compound, case, theory, remark, quadrupole coupling C_Q of ⁷¹Ga [MHz]
amorphous InGaZnO4 with a low mass density of 4.75 g cm⁻³, "Ga atom (bonded to 4 O; to 5 O without the defect; 2.00 Å from the defect) at an O vacancy (charge +2; the missing O was bonded to 1 In and 2 Ga; nearest metals Ga at 1.9 Å, Ga at 2.0 Å, In at 2.4 Å, Ga at 3.3 Å and Ga at 3.5 Å)", LAK on r²SCAN geometries, such values missed their lab check; a learned potential made the glass, 20.0